Calculated properties

| crystal | symmetry | functional | result |
|---|---|---|---|
| BaRhP | Cmce | DFT-r2SCAN | Vzz at the P nucleus -5.32 ×10²¹ V/m²; EFG asymmetry (P) 0.88 |
| C4H10ClNO | P-1 | r²SCAN+rVV10 | Vzz at the O nucleus -18.8 ×10²¹ V/m²; EFG asymmetry (O) 0.87; magnitude of CQ(O) 11.7 MHz; highest O NQR frequency 3.15 MHz; Vzz at the N nucleus -2.62 ×10²¹ V/m²; EFG asymmetry (N) 0.39 |
| RbPaOCl4 | C2/m | r²SCAN+rVV10 | Vzz at the Rb nucleus 1.12 ×10²¹ V/m²; EFG asymmetry (Rb) 1; magnitude of CQ(Rb) 3.62 MHz; highest Rb NQR frequency 2.09 MHz; Vzz at the Pa nucleus 30.4 ×10²¹ V/m²; EFG asymmetry (Pa) 0.99 |
| Fr4AlSbCl12 | P4/mmm | r²SCAN+rVV10 | Vzz at the Fr nucleus -9.23 ×10²¹ V/m²; EFG asymmetry (Fr) 0.40; Vzz at the Al nucleus 0.14 ×10²¹ V/m²; EFG asymmetry (Al) 0.00; magnitude of CQ(Al) 0.495 MHz; highest Al NQR frequency 0.148 MHz |
| Pb2InAlS5 | Cmc2_1 | DFT-r2SCAN | Vzz at the In nucleus 3.23 ×10²¹ V/m²; EFG asymmetry (In) 0.73; magnitude of CQ(In) 60.3 MHz; highest In NQR frequency 9.61 MHz; Vzz at the Al nucleus -1.32 ×10²¹ V/m²; EFG asymmetry (Al) 0.53 |
| C11H18Cl2N4OPdS | P-1 | r²SCAN+rVV10 | Vzz at the O nucleus 16.6 ×10²¹ V/m²; EFG asymmetry (O) 0.22; magnitude of CQ(O) 10.2 MHz; highest O NQR frequency 3.04 MHz; Vzz at the S nucleus -19.5 ×10²¹ V/m²; EFG asymmetry (S) 0.31 |
| Y2W2Si2C | C2/m | DFT-r2SCAN | Vzz at the Y nucleus 2.22 ×10²¹ V/m²; EFG asymmetry (Y) 0.12; Vzz at the W nucleus -27.7 ×10²¹ V/m²; EFG asymmetry (W) 0.32; Vzz at the Si nucleus 2.50 ×10²¹ V/m²; EFG asymmetry (Si) 0.66 |
| RbCeSeS | R3m | r²SCAN+rVV10 | Vzz at the Rb nucleus -4.53 ×10²¹ V/m²; EFG asymmetry (Rb) 0.00; magnitude of CQ(Rb) 14.6 MHz; highest Rb NQR frequency 7.32 MHz; Vzz at the Se nucleus 0.97 ×10²¹ V/m²; EFG asymmetry (Se) 0.00 |
| Ra2MgUO6 | Fm-3m | DFT-r2SCAN | Vzz at the Ra nucleus 0.00 ×10²¹ V/m²; Vzz at the Mg nucleus 0.00 ×10²¹ V/m²; Vzz at the U nucleus 0.00 ×10²¹ V/m²; Vzz at the O nucleus 1.28 ×10²¹ V/m²; EFG asymmetry (O) 0.00; magnitude of CQ(O) 0.794 MHz |
| Sc2MgPd4Sn | R-3m | DFT-r2SCAN | Vzz at the Sc nucleus -0.08 ×10²¹ V/m²; EFG asymmetry (Sc) 0.00; magnitude of CQ(Sc) 0.435 MHz; highest Sc NQR frequency 0.093 MHz; Vzz at the Mg nucleus 0.02 ×10²¹ V/m²; Vzz at the Sn nucleus 0.93 ×10²¹ V/m² |
| MgAlO(AsO4) | C2/c | DFT-r2SCAN | Vzz at the Mg nucleus -3.56 ×10²¹ V/m²; EFG asymmetry (Mg) 0.62; magnitude of CQ(Mg) 17.1 MHz; highest Mg NQR frequency 4.82 MHz; Vzz at the Al nucleus -5.94 ×10²¹ V/m²; EFG asymmetry (Al) 0.21 |
| Hf4FeNiP2 | Pm | DFT-r2SCAN | Vzz at the Fe nucleus 5.05 ×10²¹ V/m²; EFG asymmetry (Fe) 0.70; Vzz at the Ni nucleus -3.10 ×10²¹ V/m²; EFG asymmetry (Ni) 0.87; magnitude of CQ(Ni) 12.1 MHz; highest Ni NQR frequency 6.79 MHz |